{"compound": "Cu", "space_group": "Fm-3m", "system": "cleavage through a sheet of interstitial H in the (100) plane, 3.92 H per nm² or 1 per 4 primitive cells of the plane, neutral cell, cut between atomic planes 1.79 Å apart", "method": "PBEsol on rescaled r2SCAN geometries", "remark": "not checked against measurements", "change in the work of rigid separation from the pure host value, per hydrogen atom [eV]": -0.47, "maximum traction under rigid separation (estimated at the r2SCAN peak-traction opening) [GPa]": 22.9, "peak traction change Δσ_max/σ_max,0 relative to the pure crystal (estimated at the r²SCAN peak opening) [%]": -8.0}
{"compound": "α-cristobalite SiO2(101) with a single-silanol density of 4.9 nm⁻²", "system": "reaction Si-O-H* + AlMe3 → Si-O-AlMe2* + CH4 (next cycle's ligand exchange; following O-H* + SiCl4 → O-SiCl3* + HCl and then O-SiCl3* + H2O → O-SiCl2(OH)* + HCl and then O-SiCl2(OH)* + H2O → O-SiCl(OH)2* + HCl and then O-SiCl(OH)2* + H2O → O-Si(OH)3* + HCl; the grafted Si is bonded to one O of the surface), in-plane supercell area of 1.63 nm²", "method": "HSE06-D3(BJ)//r2SCAN+rVV10 with a ωB97M-V cluster correction", "remark": "not checked against measurements", "E_ads before reaction (negative = bound) [eV]": -1.19, "overall reaction energy ΔE (isolated reactants → isolated products) [eV]": -2.13, "ΔE (separated reactants → adsorbed products, before desorption) [eV]": -2.28, "ΔE_des (gaseous product) [eV]": 0.15}
{"compound": "4H-SiC", "space_group": "P63mc, No. 186", "system": "P_Si–Ti_Si pair, 4H polytype, charge 0, spin 1/2, on the quasi-cubic site of Si and the quasi-cubic site of Si, about C1 symmetry, nucleus: C with 3 Si at 1.84 to 1.85 Å and 1 Ti at 2.11 Å, 2.11 Å from the atom with the most spin", "method": "DD-PBE0 on HSE06 geometries", "isotropic HFCC for ¹³C [MHz]": -12.9, "anisotropic ¹³C HFC A_aniso (A∥ = A_iso + 2A_aniso) [MHz]": -0.78, "net spin within the atom's Voronoi cell [electrons]": 0.015}
{"compound": "Ni(cyclo[CCHCHCHCH])Cp adsorbed on Al-terminated Ni2Al3(10-11)", "method": "rev-vdW-DF2", "nearest surface Al distance from adsorbate Ni [Å]": 2.37, "nearest surface Al distance from adsorbate C [Å]": 2.07, "length of the longest C-C bond within the adsorbed species [Å]": 1.53, "maximum Ni-C bond length within the adsorbate [Å]": 2.19}
{"compound": "Al(CH3CH(CH2)CH3)3Cl* + RuCl3* → Al(CH3CH(CH2)CH3)2Cl* + Ru(CH3CH(CH2)CH3)Cl3* on the Al/Ru-terminated RuAl(110) surface", "method": "optB88-vdW//rev-vdW-DF2", "remark": "this method puts whole depositions too far uphill", "ΔrE for separately adsorbed species [eV]": -1.63}
{"compound": "Si", "system": "Te_Si–C_i pair, M_tot = 0 μ_B at q = +2, M_tot = 1 μ_B at q = +1", "method": "HISS", "mass-weighted atomic displacement between the relaxed +2 and +1 charge states [amu^½ Å]": 5.97, "maximum displacement of any atom between the q = +2 and q = +1 geometries [Å]": 0.59}
{"compound": "hafnon (HfSiO4)", "system": "B_Si–H_i pair, charge +1, spin 1/2, about C1 symmetry, nucleus: Hf with 8 O at 2.05 to 2.33 Å, 2.33 Å from the atom with the most spin", "method": "PBEsol on HSE06 geometries", "net spin within the atom's Voronoi cell [electrons]": -0.006}
{"compound": "S at the (114)[1-10] Σ9 STGB of fcc Rh", "system": "substituted for Rh, areal solute concentration 3.26 atoms/nm²", "method": "LAK + Landauer transport", "remark": "the same calculation in r2SCAN missed its lab check on pure metals' clean boundaries; the solute changed the boundary's structure; may not be converged", "ΔRA relative to the clean boundary [fΩ m²]": 0.141, "ASR (area-specific resistance) [fΩ m²]": 0.540, "mean reflection coefficient for electrons [%]": 56.3, "area-normalized Landauer conductance [×10¹⁵ S/m²]": 1.043}
{"compound": "(110) surface of germanium with every outermost atom terminated by a single hydrogen atom", "system": "etch step (*Ge)(*GeH)2Ge• + COF2(g) → (*Ge)(*GeH)2GeF + COF(g) (the dangling bond taking F from COF2), simulation cell of 1.36 nm²", "method": "transition-state theory on HSE06-D3(BJ)//r2SCAN+rVV10", "remark": "this method missed its lab check on barriers; semilocal DFT tends to lower or remove radicals' barriers", "log10 of the reaction rate per free site in s⁻¹ from the gas phase at 1 Torr and 25 °C": -19.5, "log10 of the reaction rate per free site in s⁻¹ from the gas phase at 1 Torr and 250 °C": -9.8, "log10 of the reaction rate per free site in s⁻¹ from the gas phase at 1 Torr and 600 °C": -4.4, "log10 k (k in s⁻¹, reaction from the adsorbed state, 25 °C)": -11.5, "log10 k (k in s⁻¹, reaction from the adsorbed state, 250 °C)": -1.1}
{"compound": "In-Ga-Zn oxide (amorphous, 1:1:4 metal atomic ratio)", "system": "Zn atom (neighbours O at 1.95, 1.97, 2.04 and 2.05 Å; nearest metal Zn at 2.84 Å; 6.15 Å from the defect) at an O vacancy holding one H (charge 0; as H on metal; the missing O was bonded to 1 In and 2 Zn; nearest metals Zn at 1.8 Å, Zn at 1.9 Å, In at 2.5 Å, Zn at 2.8 Å and In at 3.0 Å)", "method": "LAK on r2SCAN geometries", "remark": "a learned potential made the glass; this form is never the stable one in HSE06", "l = 0 component of the spin population in the atom's PAW augmentation sphere [electrons]": 0.002, "atomic p spin population (PAW sphere) [electrons]": 0.002, "d-projected spin population within the atomic PAW sphere [electrons]": 0.001}
{"compound": "O substituting for C close to the interface of SiO2 with the polar 4H-SiC surfaces", "system": "6.2 Å into the 4H-SiC from interface 2, the C face, (000-1), of 4H-SiC against SiO2, at a site bonded to 4 Si, Fermi level at the VBM of 4H-SiC, against O2 molecules and graphite", "method": "HSE06", "remark": "one site in one model; not checked against measurements", "E_f (q = +2) [eV]": -4.09, "E_f (q = +1) [eV]": -2.01, "E_f (q = 0) [eV]": 0.37}
{"compound": "monoclinic (P21/c) ZrO2 with N on 1.56% of the anion sites and Cl on 1.56% of the anion sites", "system": "stress-free, Zr32O62NCl cell", "method": "r2SCAN", "tr(ε^S)/3 (static, relative)": 20.7, "smallest principal value of εr^S (static)": 17.1, "middle principal static relative permittivity at fixed strain": 21.7, "ε_max^S (static, largest principal value)": 23.1}
{"compound": "baddeleyite-type HfO2", "system": "Mg_Hf–H_i pair, total magnetic moment 1 μB for q = -2 and 0 μB for q = -3, metastable configuration at q = -2", "method": "r2SCAN", "remark": "one charge is never the lowest (negative U); the pair isn't bound at some charges", "mass-weighted atomic displacement between the relaxed -2 and -3 charge states [amu^½ Å]": 4.88, "maximum displacement of any atom between the q = -2 and q = -3 geometries [Å]": 0.92}
{"compound": "cubic Y2O3", "system": "Zr_Y–v_Y pair, charge -1, spin 1/2, on the Y site with 6 O at a mean 2.28 Å and the Y site with 6 O at a mean 2.28 Å, about C1 symmetry, nucleus: O with 3 Y at 2.28 to 2.40 Å, with the most spin", "method": "DD-PBE0 on HSE06 geometries", "remark": "this charge is never the stable one", "isotropic ¹⁷O hyperfine constant A_iso [MHz]": -42.1, "anisotropic ¹⁷O hyperfine coupling constant b (A∥ = a + 2b) [MHz]": -128, "¹⁷O nuclear quadrupole coupling e²Qq/h [MHz]": -16.2, "net spin within the atom's Voronoi cell [electrons]": 0.898}
{"compound": "gas-phase dissociative electron capture by TaCl4[MeC(NMe)2] yielding [MeC(NMe)2]⁻ and neutral TaCl4", "system": "Me-amd: N,N'-dimethylacetamidinato", "method": "B2GP-PLYP-D3(BJ)//ωB97X-D3(BJ)", "remark": "not checked against measurements", "thermodynamic threshold (T = 0 K) [eV]": 2.66}
{"compound": "amorphous form of InGaZnO4", "system": "O atom (bonded to 1 Ga and 3 Zn; 2.94 Å from the defect) at an O vacancy with one H 2.2 Å away (charge -1; as H on metal; the missing O was bonded to 1 In, 1 Ga and 1 Zn; the metals nearest to the vacant site are In at 1.6 Å, Ga at 1.7 Å, Zn at 2.5 Å, Zn at 2.7 Å and Ga at 3.7 Å)", "method": "LAK on r2SCAN geometries", "remark": "such values missed their lab check; a learned potential made the glass; metals trap two of the electrons, and in HSE06 such forms are almost never as stable as charge +1", "¹⁷O quadrupolar coupling constant C_Q [MHz]": -2.02}
{"compound": "GaAs", "system": "Fe_Ga, minimum-energy configuration at every charge state", "method": "DD-r2SCAN", "elastic dipole P at charge 0, with Pij = P δij (positive for expansion of the host) [eV]": -0.1}
{"compound": "O vacancy near the interface between amorphous SiO2 and monolayer MoS2, SiO2 on top", "system": "8.0 Å into the amorphous SiO2 from interface 1, total charge +1, reaction: Si-H-Si → Si-Si + H on a nearby anion", "method": "r2SCAN+rVV10", "remark": "one path at one site in one model; may include a change elsewhere in the stack; the products have a lower arrangement; not checked against measurements", "reverse barrier [eV]": 1.56, "reaction energy, ΔE [eV]": 0.80}
{"compound": "ZrSi2", "space_group": "Cmcm", "system": "Cu migration by the interstitial mechanism, axes c < a < b", "method": "r2SCAN", "Bader charge on Cu at the saddle point [e]": -0.50, "transition-state copper magnetic moment [μB]": 0, "relaxation volume at the saddle point [Å³]": 14.6, "shortest Cu–Si separation in the transition-state geometry [Å]": 2.25, "shortest Cu–Zr separation in the transition-state geometry [Å]": 2.67}
{"compound": "P21/c ZrO2 with 3.12% of the cations replaced by Y and 3.12% by V", "system": "fully relaxed, single Zr30YVO64 SQS", "method": "HSE06 on r2SCAN+rVV10 geometries", "remark": "not checked against measurements", "calculated E_gap (counting any defect levels) [eV]": 3.1}
{"compound": "single Fe adatom at a close-packed step of Pt(100)", "method": "transition-state theory on PBEsol with r2SCAN+rVV10's prefactor", "remark": "the same calculation in r2SCAN+rVV10 missed its lab check on barriers", "single-path hop rate of a step-attached adatom along the step foot at 25 °C [s⁻¹]": 0.016, "single-path hop rate of a step-attached adatom along the step foot at 100 °C [s⁻¹]": 13, "single-path hop rate of a step-attached adatom along the step foot at 250 °C [s⁻¹]": 29000, "single-path hop rate of a step-attached adatom along the step foot at 400 °C [s⁻¹]": 2.1e+06}
{"compound": "freestanding ZrO2 membrane with (111) faces and 3 cation layers, derived from the centrosymmetric Pbcn polymorph", "system": "indices defined for lattice constants 5.0, 5.6, 5.2 Å, nothing adsorbed", "method": "HSE06 on r2SCAN+rVV10 geometries", "remark": "this method missed its lab check; the Pbcn crystal isn't quite a minimum; it may have no barrier to the lower form; only metastable; the k-mesh can miss a band edge", "bulk-referenced ionization potential on the side with the higher vacuum level [eV]": 8.43, "ionisation energy I from bulk Ev at the face with lower E_vac [eV]": 7.94}
{"compound": "α-Al2O3", "system": "C_Al–v_Al pair, charge +2, C1 but nearly C3 symmetry, local vibrational mode: the highest of 3", "method": "r2SCAN", "remark": "the ground state's spin is unsure", "proportion of the vibrational mode's kinetic energy localised on the carbon of the defect": 0.74, "highest single-atom kinetic energy fraction of the mode among 3 O neighbors at 1.29 Å from the defect C atom": 0.16, "fraction of the mode's kinetic energy on an O atom 1.29 Å from the defect's C (2nd largest fraction among 3 such atoms)": 0.06, "fractional contribution to the mode's kinetic energy from the 3rd largest contributor of 3 oxygen atoms 1.29 Å from the defect's carbon": 0.03, "angle between the c axis and the displacement of the defect C atom [°]": 90}
{"compound": "the reaction Ir(C2H4)2(acac)* → Ir(C2H4)(acac)* + C2H4* on Ir(111) precovered with 7.4 O per nm²", "system": "1.61 nm² cell, acac: acetylacetonate", "method": "optB88-vdW//rev-vdW-DF2", "remark": "the same calculation in rev-vdW-DF2 missed its lab check on clean surfaces' barriers; any barrier to entering the layer is left out", "transition-state energy referenced to the vapor-phase reactant [eV]": -0.66}
{"compound": "reaction Ir(cyclo[CCHCHCHCH])(C2H4)2* → Ir(C2H4)2* + cyclo[CCHCHCHCH]* on Si-terminated IrSi(011) (axes b < a < c)", "method": "harmonic transition-state theory on r2SCAN+rVV10//rev-vdW-DF2", "remark": "the same calculation in rev-vdW-DF2 missed its lab check on barriers; an adsorbate's ring lies on the surface, and has nearly left its metal", "log10 of the forward rate constant in s⁻¹ at 200 °C": 3.6, "log10 of the forward rate constant in s⁻¹ at 300 °C": 5.3, "log10 of the forward rate constant in s⁻¹ at 400 °C": 6.5}
{"compound": "monolayer MoS2, after adsorbing 1.4 H per nm²", "system": "removal of one surface atom as H2S(g), 1.40 nm² cell", "method": "RPBE//r2SCAN+rVV10", "remark": "not checked against measurements; an upper bound", "minimum removal energy over the sites sampled, any ligands coming from the surface [eV]": -0.77}
{"compound": "beta-Ga2O3", "system": "Se_O, charge +3, spin 1/2, on the O site with 3 Ga at a mean 1.91 Å, about C1 symmetry, nucleus: Ga with 4 O at 1.81 to 1.89 Å, 3.1 Å from the atom with the most spin", "method": "HSE06", "remark": "this charge is never the stable one; the isotropic part lacks core polarization", "smallest-magnitude principal value of the ⁶⁹Ga hyperfine tensor [MHz]": -21.5, "⁶⁹Ga principal hyperfine coupling constant (second largest in magnitude) [MHz]": -22.5, "⁶⁹Ga principal hyperfine coupling constant (largest in magnitude) [MHz]": -23.0}
{"compound": "one V atom on suspended single-layer h-BN with a 21.8° tilt GB made of 5-7 rings, N-N bonded", "method": "RPBE on r2SCAN+rVV10 geometries", "remark": "not checked against measurements; a trap on the path costs more to leave; from below, a trap on the path costs more to leave", "ΔE‡ for downward passage through the sheet, relative to the landing site on the upper face [eV]": 0.85, "ΔE‡ for upward passage through the sheet, relative to the landing site on the lower face [eV]": 0.88}
{"compound": "dissociation of adsorbed SiCl2CH3 to adsorbed CH3 and SiCl2 on Si-terminated HfSi(210) (lattice constants b < c < a)", "method": "rev-vdW-DF2", "remark": "not checked against measurements", "ΔrE for separately adsorbed species [eV]": 0.83}
{"compound": "bare Cu2O(111) surface", "system": "C atom (in C8H21N2Si; bonded to 2 H, N and C; one of 4 alike) of reacted SiH2(NEt2)2 (split into C8H21N2Si (on Cu and O) and H (on Cu)), at a coverage of 0.81/nm²", "method": "PBEsol ΔSCF on r2SCAN+rVV10 geometries", "remark": "its lab check passed, but had no case like this; another termination may be more stable; the surface is metastable, as it has a lower form; includes a rearrangement of the slab; other products may be lower", "EB(C 1s) (adsorbate-free surface E_vac = 0, calibrated to one experimental line) [eV]": 291.61}
{"compound": "Sc-substituted BaZrO3 perovskite (2 Sc replacing Zr, 1 O vacancy, 8-f.u. cell)", "system": "stress-free P4/mmm structure, most stable ordering found, pseudocubic frame with a ≤ b ≤ c", "method": "PBEsol on r2SCAN+rVV10 geometries", "remark": "not checked against measurements; its symmetry isn't settled", "a-axis Born effective charge averaged over the Sc atoms [e]": 4.60, "average Born dynamical charge of Sc along b [e]": 4.60, "avg. Sc Born effective charge (BEC, cc component) [e]": 2.86, "a-axis Born effective charge averaged over the O atoms [e]": -2.88, "average Born dynamical charge of O along b [e]": -2.88, "avg. O Born effective charge (BEC, cc component) [e]": -2.81}
{"compound": "Mo3Al", "space_group": "Pm-3n, No. 223", "system": "vacancy-mediated migration of Li, substitutional on the Mo site, paired with V_Mo", "method": "r2SCAN", "Bader charge on Li at the saddle point [e]": 0.82, "transition-state lithium magnetic moment [μB]": 0, "relaxation volume at the saddle point [Å³]": -1.7, "shortest Li–Mo separation in the transition-state geometry [Å]": 2.49, "shortest Li–Al separation in the transition-state geometry [Å]": 2.59}